First-principles data

formula  symmetry  case  functional  result
rhombohedral BiInMnTe<sub>4</sub>  #160  ultrathin sheet, thickness 1 layer  PBE+D3(BJ)  average nearest-neighbor distance 2.908 Å; thickness d from the bottommost to the topmost atom 10.65 Å; a 4.202 Å
orthorhombic AlAs<sub>3</sub>Ga<sub>2</sub>  #44  (1 0 0) facet, 8.1 Å thick film  GGA-PBE  average nearest-neighbor distance 2.471 Å; vertical distance between the film's topmost and bottommost nuclei 6.625 Å; shortest interatomic distance 2.449 Å
rhombohedral Br<sub>3</sub>Cr  #148  ultrathin sheet, thickness 1 layer  r2SCAN+rVV10  average nearest-neighbor distance 2.504 Å; thickness d from the bottommost to the topmost atom 2.873 Å; a 6.333 Å
FLi  -  (1 1 0) facet, 10.1 Å thick film  r²SCAN  average nearest-neighbor distance 1.931 Å; vertical distance between the film's topmost and bottommost nuclei 8.389 Å; shortest interatomic distance 1.873 Å
trigonal Li<sub>2</sub>N<sub>2</sub>Sn  #164  (10-11) facet, 10.0 Å thick film  GGA-PBEsol  average nearest-neighbor distance 1.996 Å; vertical distance between the film's topmost and bottommost nuclei 11.60 Å; shortest interatomic distance 1.822 Å
orthorhombic C<sub>3</sub>Ta<sub>2</sub>V  #71  (0 0 1) facet, 18.5 Å thick film  GGA-PBEsol  average nearest-neighbor distance 2.134 Å; vertical distance between the film's topmost and bottommost nuclei 16.86 Å; shortest interatomic distance 2.058 Å
rhombohedral GaLiS<sub>2</sub>  #160  (11-20) facet, 7.2 Å thick film  GGA-PBE  average nearest-neighbor distance 2.353 Å; vertical distance between the film's topmost and bottommost nuclei 6.997 Å; shortest interatomic distance 2.305 Å
NbW  Cmmm  (010) surface, 9.0 Å film  DFT-LDA  average nearest-neighbor distance 2.701 Å; vertical distance between the film's topmost and bottommost nuclei 6.792 Å; shortest interatomic distance 2.641 Å